First-principles data

With vdW-DF2, we obtain for the Te_{Se}^{0} defect in ordered GaTe0.5Se0.5 (P-6m2, no. 187) (32-atom host supercell, chemical potentials taken from the elemental phases) (remark: doubtful: it includes the strain energy of another functional's geometry) a formation enthalpy of 0.80 eV.
Calculations on FeNi3Si2 (iron nickel silicide) (Amm2, no. 38) with PET-OMat-S (machine-learned potential) yield a mean atomic volume of 11.0 Å3/atom.
With PBE, we obtain for Ge3SiC (Cm, no. 8) (remark: doubtful: it includes the strain energy of another functional's geometry) a formation energy referenced to the Cm phases of Ge3Si2 and Ge3C2 of -0.201 meV per atom.
Calculations on ZnGePAs (R3m, no. 160) with PBE yield a lattice parameter a of 3.992 Å and a unit-cell parameter c of 19.36 Å.
Calculations on the V_{Cl}^{0} defect in rock-salt cesium chloride (32-atom supercell, Cs-rich conditions) with PBEsol yield a formation enthalpy of 0.32 eV.
With PBE+D3(BJ), we obtain for a nanosheet of TiSnPtSe6 (titanium tin platinum selenide) (Cm, no. 8) (2 layers thick) a cleavage energy Ecl of 0.53 J m⁻².
Calculations on the (100) surface of NaLaCd4P4 (P2/m) (7.0 Å film) with PBEsol yield an EA of 3.36 eV.
Calculations on a nanosheet of Sn2Hf2S3Se5 (Cm, no. 8) (layer number N = 1) with PBE+D3(BJ) yield a formation enthalpy of -0.85 eV per atom.
Calculations on the Li_{i}^{0} defect in lithium hydrogen sulfide (Pmc2_1, no. 26) (24-atom host supercell, chemical potentials taken from the elemental phases) with MS2 (remark: doubtful: it includes the strain energy of another functional's geometry) yield a formation enthalpy of 1.04 eV.
With PBEsol, we obtain for ordered Ge0.25Si0.75O2 (C2, no. 5) a hole effective mass (harmonic mean over directions) of 2.406 m_0.
Calculations on the Cs_{K}^{0} defect in ordered Cs0.5K0.5Br (R-3m, no. 166) (28-atom host supercell, chemical potentials taken from the elemental phases) with PBE yield a formation enthalpy of -0.03 eV.
Calculations on a sheet of Sn4Te5SSe2 with HSE06 (remark: doubtful: this k-mesh is coarse for a metal) yield an electron work function of 5.22 eV.